Calculated properties

We ran r2SCAN+rVV10 on rev-vdW-DF2 geometries on an ordered monolayer of the amine C6H7N (R-NH2 → RNH2*, R = phenyl) on bare tetragonal SrTiO3(001), TiO2-ended (molecules packed at 3.3 per nm², 1 to a cell) (remark: this kind of calculation missed its lab check; such changes were mostly too negative) and found that its coating-induced work function change Δφ from the vacuum level shift under flat-band conditions is -1.46 eV.
We ran optB88-vdW on rev-vdW-DF2 geometries on an ordered monolayer of the phosphonic acid C18H39O3P (R-PO(OH)2 → RPO3* + H2, R = octadecyl) on clean Co(0001) single-crystal surface (molecules packed at 3.81 per nm², 1 to a cell) (remark: this kind of calculation missed its lab check; such changes were mostly too negative; noisy by about 0.05 eV) and found that its work function difference (coated minus uncoated) is -0.77 eV.
When an ordered monolayer of the phosphonic acid C18H39O3P (R-PO(OH)2 → RPO3H* + ½ H2, R = octadecyl) on uncoated θ-TaN(0001) whose outermost layer is Ta (molecules packed at 3.84 per nm², 2 to a cell) is calculated with BEEF-vdW on rev-vdW-DF2 geometries (remark: this kind of calculation missed its lab check; such changes were mostly too negative; a head's P has sunk onto the metal, so it's no plain phosphonate; a packing that reacted further is lower, so the layer may not last; a proton has passed between the heads, so the equation gives their average form), the work function difference (coated minus uncoated) is -2.03 eV.
When an ordered monolayer of the phosphonic acid C6H2F5O3P (R-PO(OH)2 → RPO3H* + ½ H2, R = pentafluorophenyl) on bare Ir(111) (3.14 molecules per nm², 2 per cell) is calculated with optB88-vdW on rev-vdW-DF2 geometries (remark: this kind of calculation missed its lab check; such changes were mostly too negative; noisy by about 0.05 eV), the work function difference (coated minus uncoated) is -0.84 eV.
We ran optB88-vdW on rev-vdW-DF2 geometries on an ordered monolayer of the carboxylic acid C12H24O3 (R-COOH → RCOO* + H*, R = 11-hydroxyundecyl, H* on a surface anion) on clean monoclinic HfO2(001) (molecules packed at 2.53 per nm², 2 to a cell) (remark: this kind of calculation missed its lab check; such changes were mostly too negative; the surface may rebuild to a lower form; includes a rearrangement of the surface) and found that its coating-induced work function change Δφ from the vacuum level shift under flat-band conditions is -1.72 eV.
We ran optB88-vdW on rev-vdW-DF2 geometries on an ordered monolayer of the sulfonic acid C18H38O3S (R-SO3H → RSO3* + ½ H2, R = octadecyl) on bare Pt(111) (4.28 molecules per nm², 2 per cell) (remark: this kind of calculation missed its lab check; such changes were mostly too negative; noisy by about 0.05 eV; includes a rearrangement of the surface) and found that its work function difference (coated minus uncoated) is -1.41 eV.
When an ordered monolayer of the thiol C12H26S (R-SH → RS* + ½ H2, R = dodecyl) on bare WC(0001), ending in W (molecules packed at 5.47 per nm², 2 to a cell) is calculated with BEEF-vdW on rev-vdW-DF2 geometries (remark: this kind of calculation missed its lab check; such changes were mostly too negative), the work function difference (coated minus uncoated) is -2.38 eV.
When an ordered monolayer of the alcohol C10H5F17O (R-OH → RO* + H*, R = 1H,1H,2H,2H-perfluorodecyl, H* on a surface anion) on clean monoclinic ZrO2(001) (molecules packed at 2.48 per nm², 2 to a cell) is calculated with r2SCAN+rVV10 on rev-vdW-DF2 geometries (remark: this kind of calculation missed its lab check; such changes were mostly too negative; the surface may rebuild to a lower form), the coating-induced work function change Δφ from the vacuum level shift under flat-band conditions is -0.43 eV.
When an ordered monolayer of the alkyne C14H26 (R-C≡CH → RCC* + ½ H2, R = dodecyl) on clean NiAl(110) surface (molecules packed at 3.46 per nm², 2 to a cell) is calculated with optB88-vdW on rev-vdW-DF2 geometries (remark: this kind of calculation missed its lab check; such changes were mostly too negative; noisy by about 0.05 eV), the work function difference (coated minus uncoated) is -1.34 eV.
We ran r2SCAN+rVV10 on rev-vdW-DF2 geometries on an ordered monolayer of the phosphonic acid C10H6F17O3P (R-PO(OH)2 → RPO3H* + ½ H2, R = 1H,1H,2H,2H-perfluorodecyl) on clean Cu(110) single-crystal surface (molecules packed at 3.72 per nm², 2 to a cell) (remark: this kind of calculation missed its lab check; such changes were mostly too negative; a thicker slab binds a little more weakly) and found that its work function difference (coated minus uncoated) is 1.01 eV.
We ran r2SCAN+rVV10 on rev-vdW-DF2 geometries on an ordered monolayer of the carboxylic acid C12H25NO2 (R-COOH → RCOO* + ½ H2, R = 11-aminoundecyl) on clean Ag(111) single-crystal surface (molecules packed at 4.63 per nm², 1 to a cell) (remark: this kind of calculation missed its lab check; such changes were mostly too negative) and found that its work function difference (coated minus uncoated) is -0.39 eV.
We ran r2SCAN+rVV10 on rev-vdW-DF2 geometries on an ordered monolayer of the thiol C10H5F17S (R-SH → RS* + ½ H2, R = 1H,1H,2H,2H-perfluorodecyl) on clean Al(111) single-crystal surface (molecules packed at 2.42 per nm², 1 to a cell) (remark: this kind of calculation missed its lab check; such changes were mostly too negative; a thicker slab binds a little more weakly) and found that its work function difference (coated minus uncoated) is 0.09 eV.
We ran BEEF-vdW on rev-vdW-DF2 geometries on an ordered monolayer of the phosphonic acid C10H6F17O3P (R-PO(OH)2 → RPO3H* + H*, R = 1H,1H,2H,2H-perfluorodecyl, H* on a surface anion) on bare rutile GeO2(110) (2.24 molecules per nm², 2 per cell) (remark: this kind of calculation missed its lab check; sensitive to the slab's thickness; such changes were mostly too negative; protons moved, so the layer isn't quite the equation's product) and found that its coating-induced work function change Δφ from the vacuum level shift under flat-band conditions is -0.80 eV.
We ran rev-vdW-DF2 on an ordered monolayer of the silanetriol C10H7F17O3Si (O-H* + R-Si(OH)3 → O-Si(OH)2R* + H2O, R = 1H,1H,2H,2H-perfluorodecyl) on Si(111), with one OH on each top Si atom (2.61 molecules per nm², 1 per cell) (remark: this kind of calculation missed its lab check; such changes were mostly too negative; the silanes aren't cross-linked) and found that its coating-induced work function change Δφ from the vacuum level shift under flat-band conditions is 0.38 eV.
When an ordered monolayer of the thiol C6H6S (R-SH → RS* + ½ H2, R = phenyl) on clean Rh(111) single-crystal surface (molecules packed at 4.6 per nm², 2 to a cell) is calculated with r2SCAN+rVV10 on rev-vdW-DF2 geometries (remark: this kind of calculation missed its lab check; such changes were mostly too negative), the work function difference (coated minus uncoated) is -2.22 eV.
We ran rev-vdW-DF2 on an ordered monolayer of the alkene C20H40 (C-H* + R-CH=CH2 → C-CH2CH2R*, R = octadecyl) on diamond(111) with complete H termination of the top C atoms, one H each (molecules packed at 4.56 per nm², 1 to a cell) (remark: this kind of calculation missed its lab check; such changes were mostly too negative) and found that its coating-induced work function change Δφ from the vacuum level shift under flat-band conditions is -0.45 eV.